[CAM-B3LYP] C₆H₅NO₃ (P2₁/m, No. 11): calculated minimum direct band gap = 7.022 eV